First-principles data

cristobalite-like GeSe2 (I-42d, tetragonal), point defect Mo_i | r²SCAN+rVV10 (remark: this charge state isn't settled) | distance from the Mo atom to its nearest neighbour, Se (charge -2) 2.45 Å | distance from the Mo atom to its nearest neighbour, Se (charge -3) 2.49 Å